Q: What does hybrid DFT (HSE06) give for ordered CdTe0.25S0.75 [P-43m, cubic]?
A: The calculated minimum direct energy gap is 1.64 eV.

Task: estimate the r²SCAN+rVV10 result for CaMgBi [P4/nmm, tetragonal] (remark: the magnetic order is undecided).
Answer: net magnetization 0.30 μB per atom

Q: What does DFT (r2SCAN) give for a (001) slab of MnCoAl5 [P4/mmm, tetragonal]?
A: The specific surface energy is 1.36 J/m^2.

Task: estimate the G0W0@r²SCAN (with r²SCAN's spin-orbit coupling added) result for Sr3Ga2O6 [I4/mmm].
Answer: smallest direct bandgap in single-shot GW (G₀W₀) with spin–orbit effects 4.13 eV and calculated difference between the direct and fundamental band gaps (G0W0+SOC) 0.71 eV

Task: estimate the r²SCAN+rVV10 result for Ni2TiTe3 [P21/m, monoclinic].
Answer: average volume per atom 22.6 Å³ per atom

Task: estimate the r²SCAN+rVV10 result for MgPdIn [F-43m, cubic].
Answer: bulk modulus B 81 GPa

Task: estimate the r²SCAN+rVV10 result for Ca3Sb2O [Cmcm].
Answer: D_calc 4.20 g/cc, E_compound − E_competing phases 64 meV atom⁻¹, E_coh per atom 4.28 eV/atom and Fermi-level density of states 0.13 per eV per atom

Q: What does hybrid DFT (HSE06) give for BaMg2Cl6 [P-31m, trigonal]?
A: The calculated minimum direct energy gap is 7.00 eV.

Q: What does DFT (r2SCAN) give for Ca3PbTi4O12 [Pm, monoclinic]?
A: The ε∞ (r2SCAN) is 5.82.

Q: What does DFT (r2SCAN) give for AuZnAl [F-43m]?
A: The average volume per atom is 18.1 Å³ per atom.

Task: estimate the r²SCAN+D4 result for AlGePo [R-3m, rhombohedral].
Answer: calculated energy band gap 0.32 eV

Task: estimate the DFT (r2SCAN) result for Li7MnTa8O24 [C2/m].
Answer: maximum local magnetic moment 4.28 μB, saturation magnetization 0.00 T and energy by which FM order is favored over the best competing order -3 meV per magnetic atom

Task: estimate the the study of a defect (r²SCAN, against HSE06's band edges, with one trapped carrier's self-interaction removed) result for a gallium-for-silicon substitution in SiO2 [Ibam, orthorhombic].
Answer: defect formation energy E_f (EF at midgap, most favorable chemical potentials) 0.87 eV

Q: What does DFT (r2SCAN) give for Na3Sr2TaO6 [Fddd, orthorhombic]?
A: The net magnetization is 0.00 μB per atom.

Q: What does DD-RSH-CAM with spin-orbit coupling give for RuSi2 [Cmce, orthorhombic]?
A: The calculated energy band gap is 0.76 eV.

Q: What does r²SCANh give for Zn16Ta7SbN24 [Pm, monoclinic]?
A: The average volume per atom is 12.6 Å³ per atom.

Q: What does r²SCAN+rVV10 give for MgCd3S4 [Pmn21]?
A: The heat of formation is -1.00 eV/atom.

Task: estimate the r²SCAN+rVV10 result for Pd5GeSb [P63, hexagonal].
Answer: D_calc 10.83 g/cc, E_compound − E_competing phases 25 meV atom⁻¹, E_coh per atom 4.61 eV/atom and Fermi-level density of states 0.43 per eV per atom

Task: estimate the DFT (r2SCAN) result for a (0001) slab of Ba3Co10O17 [R-3m, rhombohedral].
Answer: specific surface energy 0.83 J/m^2

Q: What does r²SCAN+rVV10 give for Sr2Hf7O16 [R-3, rhombohedral]?
A: The heat of formation is -3.80 eV/atom.

Task: estimate the DFT (r2SCAN) result for langasite-type Sr3Ga3TaSi2O14.
Answer: ε∞ (r2SCAN) 3.23

Task: estimate the DFT (r2SCAN) result for LiHf3N4 [Pm-3m, cubic].
Answer: net magnetization 0.00 μB per atom

Q: What does DFT (r2SCAN) give for SrGaSbO5 [P-1, triclinic] (spin polarisation off)?
A: The average volume per atom is 13.4 Å³ per atom.

Task: estimate the G0W0@r²SCAN result for CdIn4As4Se [R3m, rhombohedral].
Answer: calculated G0W0 band gap 0.34 eV

Task: estimate the hybrid DFT (HSE06) result for Tl6SeS2 [P31m].
Answer: calculated energy band gap 1.45 eV

Task: estimate the r²SCAN+rVV10 result for a (001) slab of Ca2FeRuSi2 [P-4m2, tetragonal].
Answer: specific surface energy 0.59 J/m^2

Q: What does DFT (r2SCAN) give for KBiP2S6 [P21, monoclinic]?
A: The net magnetization is 0.00 μB per atom.

Q: What does DFT (r2SCAN) give for a (11-20) slab of Ba3AgN [P63/mmc, hexagonal]?
A: The specific surface energy is 0.31 J/m^2.

Q: What does r²SCAN with the RPA's correction give for a neutral oxygen-site vacancy in orthorhombic perovskite SrZrO3 [Pnma, orthorhombic]?
A: The oxygen vacancy energy E_vac with the random-phase approximation (RPA) correction is 7.22 eV.

Task: estimate the r²SCAN+rVV10 result for LuMoO4 [P2/c, monoclinic].
Answer: elastic shear modulus 76 GPa and modulus of elasticity 200 GPa

Q: What does DFT (r2SCAN) give for MnP-type NiSi [Pnma, orthorhombic]?
A: The elastic shear modulus is 93 GPa and the modulus of elasticity is 238 GPa.
In the lab, NiSi (Pnma) shows a Young's modulus of 132 GPa (average for polycrystalline thin film).

Task: estimate the DFT (r2SCAN) result for RbAg3Al2 [Cmcm].
Answer: average volume per atom 23.0 Å³ per atom